Simulation summary

r²SCAN and HSE06 predicts that BaCuF4 (space group Cmc21, No. 36) (remark: signs depend on the cell's orientation) has a piezoelectric coefficient e15 of 0.03 C m⁻², a piezoelectric coefficient e24 of 0.39 C m⁻², a piezoelectric coefficient e31 of -0.07 C m⁻², a piezoelectric coefficient e32 of -0.02 C m⁻² and a piezoelectric coefficient e33 of -0.59 C m⁻².
r2SCAN meta-GGA predicts that Bi6TiO8(PO4)2 (space group C2, No. 5) (remark: signs depend on the cell's orientation) has a piezoelectric coefficient e34 of -1.08 C m⁻² and a piezoelectric coefficient e36 of -0.50 C m⁻².
r2SCAN meta-GGA predicts that strontium orthogermanate (space group Pna21, No. 33) (remark: signs depend on the cell's orientation) has a piezoelectric coefficient e15 of -0.20 C m⁻², a piezoelectric coefficient e24 of 0.10 C m⁻², a piezoelectric coefficient e31 of -0.01 C m⁻², a piezoelectric coefficient e32 of -0.02 C m⁻² and a piezoelectric coefficient e33 of -0.09 C m⁻².
r2SCAN meta-GGA predicts that strontium trisulfide (space group P-421m, No. 113) (remark: signs depend on the cell's orientation) has a piezoelectric coefficient e14 of -0.38 C m⁻² and a piezoelectric coefficient e36 of -0.43 C m⁻².
r2SCAN meta-GGA predicts that KSi2BO6 (space group P212121, No. 19) (remark: signs depend on the cell's orientation) has a piezoelectric coefficient e14 of 0.09 C m⁻², a piezoelectric coefficient e25 of 0.12 C m⁻² and a piezoelectric coefficient e36 of -0.08 C m⁻².
r²SCAN+U and HSE06 gives CaCoTeO6 (space group C2) (remark: signs depend on the cell's orientation) a piezoelectric coefficient e34 of 0.05 C m⁻² and a piezoelectric coefficient e36 of 0.01 C m⁻².
r2SCAN meta-GGA predicts that NaCaIrH6 (space group F-43m) (remark: signs depend on the cell's orientation) has a piezoelectric coefficient e14 of 0.07 C m⁻².
r2SCAN meta-GGA gives Na2ZnGeO4 (space group Pc, No. 7) (remark: signs depend on the cell's orientation) a piezoelectric coefficient e31 of 0.04 C m⁻², a piezoelectric coefficient e32 of -0.02 C m⁻², a piezoelectric coefficient e33 of -0.02 C m⁻² and a piezoelectric coefficient e35 of -0.31 C m⁻².
r2SCAN meta-GGA predicts that Ca2VO3(AsO4) (space group Cm) (remark: signs depend on the cell's orientation) has a piezoelectric coefficient e31 of 0.15 C m⁻², a piezoelectric coefficient e32 of -0.05 C m⁻², a piezoelectric coefficient e33 of 0.11 C m⁻² and a piezoelectric coefficient e35 of -0.05 C m⁻².
r2SCAN meta-GGA gives mercury(II) hydroxide fluoride (space group P212121, No. 19) (remark: signs depend on the cell's orientation) a piezoelectric coefficient e14 of 0.00 C m⁻², a piezoelectric coefficient e25 of 0.05 C m⁻² and a piezoelectric coefficient e36 of 0.01 C m⁻².
r2SCAN meta-GGA predicts that Bi2MgHfO6 (space group R3) (remark: signs depend on the cell's orientation) has a piezoelectric coefficient e11 of -0.43 C m⁻², a piezoelectric coefficient e14 of 0.28 C m⁻², a piezoelectric coefficient e15 of 2.95 C m⁻², a piezoelectric coefficient e22 of 1.90 C m⁻², a piezoelectric coefficient e31 of 2.85 C m⁻² and a piezoelectric coefficient e33 of 2.66 C m⁻².
r2SCAN meta-GGA predicts that MgAl6O10 (space group Cm, No. 8) (remark: signs depend on the cell's orientation) has a piezoelectric coefficient e11 of -0.06 C m⁻², a piezoelectric coefficient e12 of 0.05 C m⁻², a piezoelectric coefficient e13 of -0.04 C m⁻², a piezoelectric coefficient e15 of -0.01 C m⁻², a piezoelectric coefficient e24 of 0.01 C m⁻² and a piezoelectric coefficient e26 of 0.04 C m⁻².
r2SCAN meta-GGA predicts that YWN3 (space group Ama2, No. 40) (remark: signs depend on the cell's orientation) has a piezoelectric coefficient e15 of -0.74 C m⁻², a piezoelectric coefficient e24 of 0.32 C m⁻², a piezoelectric coefficient e31 of -0.81 C m⁻², a piezoelectric coefficient e32 of 0.12 C m⁻² and a piezoelectric coefficient e33 of -0.33 C m⁻².
r2SCAN meta-GGA gives SrMg2MoN4 (space group Pmn21) (remark: signs depend on the cell's orientation) a piezoelectric coefficient e15 of 0.08 C m⁻², a piezoelectric coefficient e24 of 0.57 C m⁻², a piezoelectric coefficient e31 of 0.39 C m⁻², a piezoelectric coefficient e32 of 0.19 C m⁻² and a piezoelectric coefficient e33 of -0.76 C m⁻².
r2SCAN meta-GGA gives Li2ZrTeO6 (space group R3, No. 146) (remark: signs depend on the cell's orientation) a piezoelectric coefficient e11 of 0.14 C m⁻², a piezoelectric coefficient e14 of -0.04 C m⁻², a piezoelectric coefficient e15 of 0.16 C m⁻², a piezoelectric coefficient e22 of 0.29 C m⁻², a piezoelectric coefficient e31 of -0.84 C m⁻² and a piezoelectric coefficient e33 of -0.37 C m⁻².
r²SCAN+rVV10 and r²SCAN gives BaAg2SnSeS3 (space group P1) (remark: signs depend on the cell's orientation) a piezoelectric coefficient e11 of 0.22 C m⁻², a piezoelectric coefficient e12 of -0.01 C m⁻², a piezoelectric coefficient e13 of 0.01 C m⁻², a piezoelectric coefficient e14 of 0.00 C m⁻², a piezoelectric coefficient e15 of 0.01 C m⁻² and a piezoelectric coefficient e16 of -0.04 C m⁻².
PBEsol+U gives SnV3O8 (space group P1, No. 1) (remark: signs depend on the cell's orientation) a piezoelectric coefficient e11 of 0.71 C m⁻², a piezoelectric coefficient e12 of 1.10 C m⁻², a piezoelectric coefficient e13 of 1.09 C m⁻², a piezoelectric coefficient e14 of -0.11 C m⁻², a piezoelectric coefficient e15 of -0.87 C m⁻² and a piezoelectric coefficient e16 of 0.23 C m⁻².
r²SCAN and HSE06 gives IrTa(PO4)3 (space group P1, No. 1) (remark: signs depend on the cell's orientation) a piezoelectric coefficient e31 of -0.17 C m⁻², a piezoelectric coefficient e32 of -0.09 C m⁻², a piezoelectric coefficient e33 of -0.01 C m⁻², a piezoelectric coefficient e34 of -0.01 C m⁻², a piezoelectric coefficient e35 of -0.07 C m⁻² and a piezoelectric coefficient e36 of 0.05 C m⁻².
r2SCAN meta-GGA predicts that Ga2Se2S (space group Cc, No. 9) (remark: signs depend on the cell's orientation) has a piezoelectric coefficient e31 of -0.08 C m⁻², a piezoelectric coefficient e32 of -0.03 C m⁻², a piezoelectric coefficient e33 of 0.12 C m⁻² and a piezoelectric coefficient e35 of -0.10 C m⁻².
r²SCAN+U and HSE06 gives Sr4V4O11 (space group Pm, No. 6) (remark: signs depend on the cell's orientation) a piezoelectric coefficient e31 of -0.78 C m⁻², a piezoelectric coefficient e32 of 0.10 C m⁻², a piezoelectric coefficient e33 of 0.02 C m⁻² and a piezoelectric coefficient e35 of -0.24 C m⁻².
r²SCAN+rVV10 and r²SCAN predicts that rhombohedral perovskite cesium germanium trichloride (remark: signs depend on the cell's orientation) has a piezoelectric coefficient e15 of -0.23 C m⁻², a piezoelectric coefficient e22 of 0.14 C m⁻², a piezoelectric coefficient e31 of -0.39 C m⁻² and a piezoelectric coefficient e33 of -0.44 C m⁻².
r²SCAN+U and HSE06 gives CoFeAlO4 (space group P4122) (remark: signs depend on the cell's orientation) a piezoelectric coefficient e14 of 0.02 C m⁻².
r²SCAN+U and HSE06 gives AlVAsO6 (space group P42nm, No. 102) (remark: signs depend on the cell's orientation) a piezoelectric coefficient e15 of -0.34 C m⁻², a piezoelectric coefficient e31 of -0.10 C m⁻² and a piezoelectric coefficient e33 of 0.29 C m⁻².
r²SCAN and HSE06 predicts that MnAl2SeS3 (space group P1, No. 1) (remark: signs depend on the cell's orientation) has a piezoelectric coefficient e21 of -0.02 C m⁻², a piezoelectric coefficient e22 of -0.01 C m⁻², a piezoelectric coefficient e23 of -0.01 C m⁻², a piezoelectric coefficient e24 of 0.02 C m⁻², a piezoelectric coefficient e25 of 0.13 C m⁻² and a piezoelectric coefficient e26 of -0.01 C m⁻².
r²SCAN+rVV10 and r²SCAN gives InSe3 (space group P1, No. 1) (remark: signs depend on the cell's orientation) a piezoelectric coefficient e31 of -0.01 C m⁻², a piezoelectric coefficient e32 of 0.01 C m⁻², a piezoelectric coefficient e33 of -0.06 C m⁻², a piezoelectric coefficient e34 of -0.40 C m⁻², a piezoelectric coefficient e35 of -0.03 C m⁻² and a piezoelectric coefficient e36 of 0.04 C m⁻².
r²SCAN+rVV10 and r²SCAN predicts that SBT (space group Cmc21, No. 36) (remark: signs depend on the cell's orientation) has a piezoelectric coefficient e15 of 0.83 C m⁻², a piezoelectric coefficient e24 of 0.17 C m⁻², a piezoelectric coefficient e31 of 0.14 C m⁻², a piezoelectric coefficient e32 of 0.23 C m⁻² and a piezoelectric coefficient e33 of 0.67 C m⁻².
r2SCAN meta-GGA predicts that NaSbP2S6 (space group P21, No. 4) (remark: signs depend on the cell's orientation) has a piezoelectric coefficient e34 of 0.08 C m⁻² and a piezoelectric coefficient e36 of -0.01 C m⁻².
r²SCAN+rVV10 and r²SCAN gives Cd2ZnTe3 (space group Cc) (remark: signs depend on the cell's orientation) a piezoelectric coefficient e11 of -0.05 C m⁻², a piezoelectric coefficient e12 of 0.05 C m⁻², a piezoelectric coefficient e13 of 0.01 C m⁻², a piezoelectric coefficient e15 of -0.03 C m⁻², a piezoelectric coefficient e24 of -0.04 C m⁻² and a piezoelectric coefficient e26 of 0.05 C m⁻².
r2SCAN meta-GGA predicts that BaSi4O9 (space group P321, No. 150) (remark: signs depend on the cell's orientation) has a piezoelectric coefficient e11 of -0.01 C m⁻² and a piezoelectric coefficient e14 of -0.02 C m⁻².
r²SCAN+rVV10 and r²SCAN predicts that ordered In0.25Ga0.75As (space group P-43m, No. 215) (remark: signs depend on the cell's orientation) has a piezoelectric coefficient e14 of -0.18 C m⁻².
r2SCAN meta-GGA gives dehydrated natrolite (Na2Al2Si3O10) (space group C2, No. 5) (remark: signs depend on the cell's orientation) a piezoelectric coefficient e14 of 0.13 C m⁻², a piezoelectric coefficient e16 of -0.20 C m⁻², a piezoelectric coefficient e21 of -0.24 C m⁻², a piezoelectric coefficient e22 of 0.00 C m⁻², a piezoelectric coefficient e23 of 0.12 C m⁻² and a piezoelectric coefficient e25 of -0.10 C m⁻².
r2SCAN meta-GGA predicts that Sr3Ga3Ge2TaO14 (space group P321) (remark: signs depend on the cell's orientation) has a piezoelectric coefficient e11 of -0.36 C m⁻² and a piezoelectric coefficient e14 of 0.04 C m⁻².